wurtzite AlN alloyed with Zn and Hf at 4.17% and 4.17% of the cation sites, respectively, zero external stress, single Al44Zn2Hf2N48 SQS cell, concerted ferroelectric switching via layered hexagonal geometry; HSE06 on r²SCAN+rVV10 geometries (remark: not checked against measurements); ferroelectric switching barrier: 205.1 meV per formula unit
wurtzite Al0.75Sc0.25N with 12.5% B on the cation sublattice, σ = 0, Al30Sc12B6N48 SQS (one configuration), lowest path found for P reversal of 48 f.u., no constraint on the path; r²SCAN+rVV10 (remark: not checked against measurements); ferroelectric switching barrier: 44.5 meV per formula unit
wurtzite AlN with Ge on 18.8% of the cation sites and compensating vacancies on 6.25% of the cation sites, stress-free, one quasi-random Al36Ge9N48 cell, uniform polarization reversal through the layered hexagonal structure; r²SCAN+rVV10 (remark: not checked against measurements); ferroelectric switching barrier: 224.2 meV per formula unit; energy of the polarization-reversed state with respect to the starting state, for a fixed dopant arrangement: 10.2 meV per formula unit; spontaneous polarization Ps (half the switched charge along c): 135.9 μC cm⁻²
polar orthorhombic HfO2 (space group 29) with cation-site Ba at 3.12% and compensating O vacancies on 1.56% of the O sublattice, 0% biaxially strained (001) film, disorder represented by a single Hf31BaO63 SQS, concerted polarization flip, polar and spacer layers exchanging roles; LDA (remark: not checked against measurements); ferroelectric switching barrier: 65.9 meV per formula unit; energy of the polarization-reversed state with respect to the starting state, for a fixed dopant arrangement: 31.4 meV per formula unit; spontaneous polarization Ps (half the switched charge along c): 52.2 μC cm⁻²
wurtzite AlN with 25% In on the cation sublattice, zero external stress, single Al36In12N48 SQS cell, concerted ferroelectric switching via layered hexagonal geometry; PBEsol (remark: not checked against measurements); ferroelectric switching barrier: 300.3 meV per formula unit; energy of the polarization-reversed state with respect to the starting state, for a fixed dopant arrangement: 1.0 meV per formula unit; spontaneous polarization Ps (half the switched charge along c): 127.4 μC cm⁻²
polar orthorhombic ZrO2 (space group 29) with cation-site Ca at 3.12% and compensating O vacancies on 1.56% of the O sublattice, (001)-oriented film at +1% biaxial strain, single Zr31CaO63 special quasirandom structure, lowest unconstrained polarization-switching path found for 32 formula units; HSE06 on r²SCAN+rVV10 geometries (remark: not checked against measurements); ferroelectric switching barrier: 10.5 meV per formula unit
wurtzite Al0.75Sc0.25N with 8.33% Y on the cation sublattice, 0% biaxially strained (0001) film, disorder represented by a single Al32Sc12Y4N48 SQS, concerted polarization flip through the flat-layered hexagonal structure; r2SCAN (remark: not checked against measurements); ferroelectric switching barrier: 283.7 meV per formula unit; energy of the polarization-reversed state with respect to the starting state, for a fixed dopant arrangement: 14.1 meV per formula unit
AlN (wurtzite), Zr content 12.5% of cation sites, compensating cation vacancies 4.17% of cation sites, zero external stress, single Al40Zr6N48 SQS cell, concerted ferroelectric switching via layered hexagonal geometry; LDA (remark: not checked against measurements); ferroelectric switching barrier: 113.5 meV per formula unit; energy of the polarization-reversed state with respect to the starting state, for a fixed dopant arrangement: 6.0 meV per formula unit; spontaneous polarization Ps (half the switched charge along c): 116.7 μC cm⁻²
wurtzite Al0.75Sc0.25N with 4.17% In on the cation sublattice, zero external stress, single Al34Sc12In2N48 SQS cell, concerted ferroelectric switching via layered hexagonal geometry; HSE06 on r²SCAN+rVV10 geometries (remark: not checked against measurements); ferroelectric switching barrier: 141.6 meV per formula unit
wurtzite AlN with 33.3% Lu on the cation sublattice, (0001)-oriented film at +2% biaxial strain, single Al32Lu16N48 special quasirandom structure, lowest unconstrained polarization-switching path found for 48 formula units; r²SCAN+rVV10 (remark: not checked against measurements); ferroelectric switching barrier: 47.7 meV per formula unit
wurtzite Al0.75Sc0.25N with 8.33% La on the cation sublattice, (0001)-oriented film at +3% biaxial strain, single Al32Sc12La4N48 special quasirandom structure, lowest unconstrained polarization-switching path found for 48 formula units; LDA (remark: not checked against measurements); ferroelectric switching barrier: 43.7 meV per formula unit
polar orthorhombic (Pca21) ZrO2 with Gd on 6.25% of the cation sites, Ce on 3.12% of the cation sites and compensating vacancies on 1.56% of the O sites, stress-free, one quasi-random Zr29Gd2CeO63 cell, uniform polarization reversal through the tetragonal structure; LDA (remark: not checked against measurements); ferroelectric switching barrier: 26.1 meV per formula unit; energy of the polarization-reversed state with respect to the starting state, for a fixed dopant arrangement: 23.7 meV per formula unit; spontaneous polarization Ps (half the switched charge along c): 44.5 μC cm⁻²
polar orthorhombic ZrO2 (space group 29) with cation-site Sc at 6.25% and compensating O vacancies on 1.56% of the O sublattice, uniform cation-plane-crossing switching path through Pbcm (oxygen crosses), (001) film, ε_biax = -1%, one quasirandom Zr30Sc2O63 cell; r2SCAN (remark: not checked against measurements); ferroelectric switching barrier: 140.8 meV per formula unit; energy of the polarization-reversed state with respect to the starting state, for a fixed dopant arrangement: 1.5 meV per formula unit; spontaneous polarization Ps (half the switched charge along c): 66.6 μC cm⁻²
polar orthorhombic ZrO2 (space group 29) with cation-site In at 12.5% and compensating O vacancies on 3.12% of the O sublattice, no applied stress, one quasirandom Zr28In4O62 supercell, single-domain homogeneous reversal, Pbcm-mediated, O crossing from one side of the cation planes to the other; HSE06 on r²SCAN+rVV10 geometries (remark: not checked against measurements); ferroelectric switching barrier: 155.8 meV per formula unit
polar orthorhombic (Pca2_1) Hf0.5Zr0.5O2, Gd on 6.25% of cation sites, Ti on 3.12% of cation sites, compensating O vacancies on 1.56% of O sites, 0 GPa, one Zr15Hf14Gd2TiO63 quasirandom supercell, spatially uniform +P to −P switching, tetragonal pathway; r2SCAN (remark: not checked against measurements); ferroelectric switching barrier: 32.1 meV per formula unit; energy of the polarization-reversed state with respect to the starting state, for a fixed dopant arrangement: 3.4 meV per formula unit; spontaneous polarization Ps (half the switched charge along c): 46.1 μC cm⁻²
polar orthorhombic (Pca21) HfO2 with Al on 6.25% of the cation sites and compensating vacancies on 1.56% of the O sites, with the dopants filling adjacent cation planes in turn, normal to the polar phase's b axis, Hf30Al2O63 cell at zero stress, coherent polarization reversal in which polar layers become spacers and vice versa; r²SCAN+rVV10 (remark: not checked against measurements; another path to the same state is lower); ferroelectric switching barrier: 63.1 meV per formula unit
Nb-substituted orthorhombic Pca2_1 ZrO2 (Nb on 12.5% of cation sites) compensated by vacancies on 3.12% of cation sites, at zero stress, one Zr27Nb4O64 SQS realization, spatially uniform switching, roles of polar and spacer layers exchanged; r2SCAN (remark: not checked against measurements); ferroelectric switching barrier: 36.7 meV per formula unit; energy of the polarization-reversed state with respect to the starting state, for a fixed dopant arrangement: 11.5 meV per formula unit; spontaneous polarization Ps (half the switched charge along c): 52.5 μC cm⁻²
polar orthorhombic HfO2 (space group Pca2₁), film orientation (101), +1% biaxial strain, lowest unconstrained path located for switching 32 formula units; HSE06 on r²SCAN+rVV10 geometries (remark: not checked against measurements); ferroelectric switching barrier: 73.6 meV per formula unit
polar orthorhombic (Pca2_1) Hf0.5Zr0.5O2, Al on 6.25% of cation sites, Ce on 3.12% of cation sites, compensating O vacancies on 1.56% of O sites, 0 GPa, one Zr15Hf14Al2CeO63 quasirandom supercell, spatially uniform +P to −P switching, tetragonal pathway; r²SCAN+rVV10 (remark: not checked against measurements; the tetragonal structure is distorted); ferroelectric switching barrier: 34.9 meV per formula unit; energy of the polarization-reversed state with respect to the starting state, for a fixed dopant arrangement: 18.1 meV per formula unit; spontaneous polarization Ps (half the switched charge along c): 45.6 μC cm⁻²
polar orthorhombic ZrO2 (space group 29) with cation-site Zn at 6.25% and compensating O vacancies on 3.12% of the O sublattice, 0 GPa, one Zr30Zn2O62 quasirandom supercell, spatially uniform +P to −P switching, tetragonal pathway; r²SCAN+rVV10 (remark: not checked against measurements); ferroelectric switching barrier: 12.0 meV per formula unit; energy of the polarization-reversed state with respect to the starting state, for a fixed dopant arrangement: 1.0 meV per formula unit; spontaneous polarization Ps (half the switched charge along c): 44.4 μC cm⁻²
wurtzite Al0.75Sc0.25N with 8.33% Ga on the cation sublattice, σ = 0, Al32Sc12Ga4N48 SQS (one configuration), lowest path found for P reversal of 48 f.u., no constraint on the path; r²SCAN+rVV10 (remark: not checked against measurements); ferroelectric switching barrier: 75.2 meV per formula unit
wurtzite AlN with compensating vacancies on 4.17% of the cation sites and compensating vacancies on 4.17% of the N sites, stress-free, Al46N46 cell, lowest unconstrained path found for polarization reversal in 48 formula units; LDA (remark: not checked against measurements); ferroelectric switching barrier: 54.5 meV per formula unit
polar orthorhombic (Pca21) Hf0.5Zr0.5O2, (001) film at +2% biaxial strain, one quasi-random Hf16Zr16O64 cell, uniform polarization reversal through the tetragonal structure; HSE06 on r²SCAN+rVV10 geometries (remark: not checked against measurements; the tetragonal structure is no minimum here, so the path may pass by others); ferroelectric switching barrier: 61.8 meV per formula unit
polar orthorhombic HfO2 (space group 29) with cation-site Mg at 3.12% and compensating O vacancies on 1.56% of the O sublattice, uniform cation-plane-crossing switching path through Pbcm (oxygen crosses), (001) film, ε_biax = +3%, one quasirandom Hf31MgO63 cell; LDA (remark: not checked against measurements); ferroelectric switching barrier: 152.2 meV per formula unit; energy of the polarization-reversed state with respect to the starting state, for a fixed dopant arrangement: 0.0 meV per formula unit; spontaneous polarization Ps (half the switched charge along c): 69.3 μC cm⁻²
wurtzite ZnO with Na on 4.17% of the cation sites and Sc on 4.17% of the cation sites, stress-free, one quasi-random Zn44Na2Sc2O48 cell, uniform polarization reversal through the layered hexagonal structure; LDA (remark: not checked against measurements); ferroelectric switching barrier: 92.7 meV per formula unit; energy of the polarization-reversed state with respect to the starting state, for a fixed dopant arrangement: 3.2 meV per formula unit; spontaneous polarization Ps (half the switched charge along c): 85.8 μC cm⁻²
polar orthorhombic (Pca21) HfO2 with Ti on 6.25% of the cation sites, (111) film at -1% biaxial strain, one quasi-random Hf30Ti2O64 cell, uniform polarization reversal with the polar and spacer layers swapping roles; r2SCAN (remark: not checked against measurements); ferroelectric switching barrier: 55.7 meV per formula unit; energy of the polarization-reversed state with respect to the starting state, for a fixed dopant arrangement: 0.0 meV per formula unit; spontaneous polarization Ps (half the switched charge along c): 54.4 μC cm⁻²
wurtzite ZnO with 16.7% Cd on the cation sublattice, zero external stress, single Zn40Cd8O48 SQS cell, concerted ferroelectric switching via layered hexagonal geometry; HSE06 on r²SCAN+rVV10 geometries (remark: not checked against measurements); ferroelectric switching barrier: 127.4 meV per formula unit
polar orthorhombic (Pca2_1) Hf0.5Zr0.5O2, Gd on 3.12% of cation sites, Sc on 3.12% of cation sites, compensating O vacancies on 1.56% of O sites, σ = 0, Hf15Zr15GdScO63 SQS (one configuration), lowest path found for P reversal of 32 f.u., no constraint on the path; LDA (remark: not checked against measurements); ferroelectric switching barrier: 31.2 meV per formula unit
Sc-substituted wurtzite AlN (25% of all cation sites) with substitution limited to every second c-plane cation layer, zero stress, Al36Sc12N48 supercell, lowest-energy unconstrained polarization switching path found for 48 formula units; PBEsol (remark: not checked against measurements); ferroelectric switching barrier: 72.8 meV per formula unit
Gd,F-codoped polar orthorhombic Hf0.5Zr0.5O2 (Pca2₁) with Gd on 6.25% of cation sites and F on 3.12% of anion sites, no applied stress, one quasirandom Hf15Zr15Gd2O62F2 supercell, single-domain homogeneous reversal, Pbcm-mediated, O crossing from one side of the cation planes to the other; r2SCAN (remark: not checked against measurements); ferroelectric switching barrier: 150.5 meV per formula unit; energy of the polarization-reversed state with respect to the starting state, for a fixed dopant arrangement: 0.9 meV per formula unit; spontaneous polarization Ps (half the switched charge along c): 66.3 μC cm⁻²
polar orthorhombic ZrO2 (space group 29) with cation-site Pb at 3.12% and compensating O vacancies on 1.56% of the O sublattice, no applied stress, one quasirandom Zr31PbO63 supercell, single-domain homogeneous reversal, Pbcm-mediated, O crossing from one side of the cation planes to the other; r²SCAN+rVV10 (remark: not checked against measurements); ferroelectric switching barrier: 123.3 meV per formula unit; energy of the polarization-reversed state with respect to the starting state, for a fixed dopant arrangement: 0.0 meV per formula unit; spontaneous polarization Ps (half the switched charge along c): 64.7 μC cm⁻²
wurtzite GaN with Zn on 8.33% of the cation sites and Nb on 4.17% of the cation sites, stress-free, one quasi-random Ga42Zn4Nb2N48 cell, lowest unconstrained path found for polarization reversal in 48 formula units; r²SCAN+rVV10 (remark: not checked against measurements); ferroelectric switching barrier: 114.1 meV per formula unit